[HSE06] 4H-silicon carbide in No. 186, pair made of Be substituting for Si and Mg substituting for Si, 4H polytype, charge 0, spin 1, on the hexagonal site of Si and the hexagonal site of Si, about C1 symmetry (remark: may be spin-contaminated): integrated spin density summed over all Be sites = -0.03 electrons, integrated spin density summed over all C sites = 1.85 electrons, integrated spin density summed over all Mg sites = 0.14 electrons, integrated spin density summed over all Si sites = 0.04 electrons